Task: estimate the BEEF-vdW result for a sheet of Ta2NbMo2S10 (Cm) (2 layers).
Answer: work function 6.20 eV

Task: estimate the r2SCAN result for a (001) slab of tetragonal MnPd4 (I4/m) (3.9 Å thick film) (remark: not the ground state).
Answer: work function 4.77 eV